DFT results

Crystal & Symmetry & Case & Method & Mean nearest-neighbour (NN) spacing [Å] & Separation of the film's two opposite outermost atomic planes [Å] & Closest atom–atom distance [Å] \\
\hline
GaBSb2 & P3m1 & (11-20)-oriented surface, film thickness 6.0 Å & DFT (PBEsol) & 2.232 & 4.629 & 1.689 \\